Computed values

compound, symmetry, lab value, functional, result
B2 CoAl, Pm-3m, "density = 6.14 g/cm³ (B2, from lattice parameters)", optB88-vdW, density 6.20 g/cm³; energy above competing phases -93 meV/atom; states at Fermi level 0.38 per eV per atom
Mo2BeB (molybdenum beryllium boride), "Amm2, No. 38", -, r2SCAN, density 8.14 g/cm³; energy above competing phases -32 meV/atom; cohesive energy 5.75 eV/atom; states at Fermi level 0.42 per eV per atom
PbBi2Nb2O9, Cmc21, -, r2SCAN, density 8.04 g/cm³; energy above competing phases 0 meV/atom; cohesive energy 5.43 eV/atom
black dioptase (copper metasilicate), -, -, r²SCAN+U, density 2.97 g/cm³; energy above competing phases 36 meV/atom
Co5Ni3, Cmmm, -, r2SCAN, density 9.18 g/cm³; energy above competing phases 20 meV/atom; cohesive energy 4.70 eV/atom; states at Fermi level 0.85 per eV per atom
Ni-Sn compound Ni3Sn, "P63/mmc, No. 194", -, r2SCAN, density 9.77 g/cm³; energy above competing phases 8 meV/atom; cohesive energy 4.43 eV/atom; states at Fermi level 0.51 per eV per atom
Nb3Te (niobium telluride), "Pm-3n, No. 223", -, r2SCAN, density 9.20 g/cm³; energy above competing phases 43 meV/atom; states at Fermi level 0.51 per eV per atom
La3TiO (lanthanum titanium oxide), "Pm-3m, No. 221", -, PBEsol, density 6.51 g/cm³; energy above competing phases 180 meV/atom; states at Fermi level 0.98 per eV per atom
Ca3InN3 (calcium indium nitride), "P63/m, No. 176", -, r2SCAN, density 3.82 g/cm³; energy above competing phases 76 meV/atom; cohesive energy 4.02 eV/atom
ZnMnSi2O6, C2/c, -, r2SCAN, density 4.09 g/cm³; energy above competing phases 20 meV/atom; cohesive energy 5.63 eV/atom
NiRhB (nickel rhodium boride), "C2/m, No. 12", -, r2SCAN, density 9.59 g/cm³; energy above competing phases 42 meV/atom; cohesive energy 5.70 eV/atom; states at Fermi level 0.58 per eV per atom
AlCOSc, "R-3m, No. 166", -, rev-vdW-DF2, density 3.54 g/cm³
Ag3SnTe3 (silver tin telluride), "R-3, No. 148", -, r²SCAN+rVV10, density 6.39 g/cm³; energy above competing phases 119 meV/atom; cohesive energy 2.96 eV/atom
SrNiSn3, I4mm, -, r2SCAN, density 6.79 g/cm³; energy above competing phases 6 meV/atom; cohesive energy 3.65 eV/atom; states at Fermi level 0.35 per eV per atom
NaPdF3 (sodium palladium fluoride), "Pnma, No. 62", -, r2SCAN, density 4.72 g/cm³; energy above competing phases 4 meV/atom; cohesive energy 3.62 eV/atom
N4SiSnZn2, "Pmn21, No. 31", -, r2SCAN, density 5.90 g/cm³; energy above competing phases 21 meV/atom; cohesive energy 4.26 eV/atom
MnV2O5 (manganese vanadium oxide), "Cmcm, No. 63", -, r²SCAN+U, density 3.73 g/cm³; energy above competing phases 15 meV/atom
SbSc5Te4, "R-3m, No. 166", -, r2SCAN, density 5.55 g/cm³; energy above competing phases -2 meV/atom; cohesive energy 4.49 eV/atom; states at Fermi level 0.60 per eV per atom
SSiTe, "P21/c, No. 14", -, PBEsol, density 3.59 g/cm³; energy above competing phases 39 meV/atom
Sb2Te3, C2/m, Sb2Te3 (R-3m): density = 6.488 g/cm³, optB86b-vdW, density 6.43 g/cm³; energy above competing phases 41 meV/atom; states at Fermi level 0.01 per eV per atom
Ti-V compound TiV3, "Fm-3m, No. 225", -, r2SCAN, density 5.55 g/cm³; energy above competing phases 21 meV/atom; states at Fermi level 1.14 per eV per atom
SeSi2, "Cmcm, No. 63", -, optB86b-vdW, density 3.27 g/cm³; energy above competing phases 45 meV/atom
beta-lead monoxide, -, "density = 9.64 g/cm³ (massicot (orthorhombic)), cohesive energy = 3.4134 eV per atom (yellow, 0 K)", r²SCAN+rVV10, density 9.64 g/cm³; energy above competing phases -193 meV/atom; cohesive energy 4.24 eV/atom
SmFe2Ge2 (samarium iron germanide), "I4/mmm, No. 139", -, r2SCAN, density 7.88 g/cm³; energy above competing phases -12 meV/atom; states at Fermi level 0.36 per eV per atom
wurtz-stannite CdGeLi2O4, -, -, r²SCAN+rVV10, density 4.77 g/cm³; energy above competing phases -2 meV/atom; cohesive energy 4.47 eV/atom
Y3HgC, Imma, -, r2SCAN, density 6.84 g/cm³; energy above competing phases -55 meV/atom; cohesive energy 4.65 eV/atom; states at Fermi level 0.69 per eV per atom
antiperovskite Mn3NZn, "Pm-3m, No. 221", -, r2SCAN, density 6.59 g/cm³; energy above competing phases -19 meV/atom; states at Fermi level 0.54 per eV per atom
pyrite-type rhodium ditelluride, -, "density = 8.84 g/cm³ (pyrite, polycrystal)", r²SCAN+rVV10, density 8.78 g/cm³; energy above competing phases 25 meV/atom; cohesive energy 4.06 eV/atom; states at Fermi level 0.65 per eV per atom
Zr-Rh-Al compound Zr6Rh7Al16, "Fm-3m, No. 225", -, r2SCAN, density 6.11 g/cm³; cohesive energy 5.37 eV/atom; states at Fermi level 0.488 per eV per atom
Li-Pd-Sn compound LiPdSn, "P4/nmm, No. 129", -, r²SCAN+rVV10, density 6.71 g/cm³; energy above competing phases 122 meV/atom; cohesive energy 3.64 eV/atom; states at Fermi level 0.48 per eV per atom
Cd3SSe2, "Cc, No. 9", -, r²SCAN+rVV10, density 5.36 g/cm³; energy above competing phases 3 meV/atom; cohesive energy 2.82 eV/atom
strontium orthogermanate, "P21/c, No. 14", -, r²SCAN+rVV10, density 5.03 g/cm³; energy above competing phases -54 meV/atom; cohesive energy 5.57 eV/atom